Simulation summary

Calculations on one impact of a neutral 25 eV Ar atom on Si(100)-(2×1) with one OH and one H on each dimer, all OH on the same side of the dimer row (along the surface normal, aiming point 0.1 Å from the uppermost Si atom, trajectory missing H 2.0 Å above the top by 0.97 Å and O 1.5 Å above the top by 0.73 Å, 0 K slab) with r2SCAN molecular dynamics (remark: not checked against measurements; the total energy wasn't well conserved; one trajectory, not a mean) yield a reflected Ar kinetic energy of 0.73 eV and a percentage of initial kinetic energy retained by the reflected argon of 2.9 %.